When the 121Sb Mössbauer parameters of CuPd4Ba2Sb3 in P-4m2, #115 is calculated with DFT-r2SCAN, the ⟨δ⟩ relative to InSb is 1.02 mm/s.
When the 121Sb Mössbauer spectrum of BaSrSb3 in Pnna is calculated with r2SCAN+rVV10, the ⟨δ⟩ relative to InSb is -0.99 mm/s.
We ran r2SCAN+rVV10 on the 121Sb Mössbauer parameters of Ag3Ba2LiSb4 in P-4m2, #115 and found that its ⟨δ⟩ relative to InSb is -0.27 mm/s.
When the 121Sb Mössbauer parameters of HfScCa2Sb4 in P2/m, #10 is calculated with r2SCAN+rVV10, the ⟨δ⟩ relative to InSb is 1.03 mm/s.
We ran DFT-r2SCAN on the 121Sb Mössbauer spectrum of MgTa2Rh3Sb3 in Cc and found that its ⟨δ⟩ relative to InSb is 2.64 mm/s.
When the 121Sb Mössbauer parameters of PdHf3Sb7 in Pnma, #62 is calculated with DFT-r2SCAN, the ⟨δ⟩ relative to InSb is -0.18 mm/s.
When the 121Sb Mössbauer spectrum of BaRhPdSb2 in P4/nmm is calculated with DFT-r2SCAN, the ⟨δ⟩ relative to InSb is 0.91 mm/s.
When the 121Sb Mössbauer parameters of CsSb2S4 in P-1, #2 is calculated with r2SCAN+rVV10, the ⟨δ⟩ relative to InSb is -4.74 mm/s.
When the 121Sb Mössbauer parameters of Y4Sb3Se in Cmmm, #65 is calculated with r2SCAN+rVV10, the ⟨δ⟩ relative to InSb is 1.61 mm/s.
We ran r2SCAN+rVV10 on the 121Sb Mössbauer spectrum of Sr3PtSb2 in Pnma and found that its ⟨δ⟩ relative to InSb is 1.46 mm/s.
When the 121Sb Mössbauer parameters of Ti5Sb3 in Pnma, #62 is calculated with DFT-r2SCAN, the ⟨δ⟩ relative to InSb is 2.07 mm/s.
When the 121Sb Mössbauer parameters of Sb2TeI in R-3m, #166 is calculated with r2SCAN+rVV10, the ⟨δ⟩ relative to InSb is -4.92 mm/s.